Q: What does r2SCAN on r2SCAN+rVV10 geometries give for a Hf atom (bonded to 4 O, and to 3 N of the surface) of intact adsorbed Hf(OMe)4 on (111) surface of TiN with a full NH overlayer where the next nitrogen layer would lie (surface coverage 1.08 nm⁻²) (remark: an idealized termination)?
A: The Hf Bader charge (ground state) is 2.56 e, the atoms-in-molecules (AIM) charge on Hf with the core vacancy present and its charge counted is 2.64 e and the change in adsorbate Bader electron population from the ground state to the core-hole state (overestimates electron transfer) is 0.56.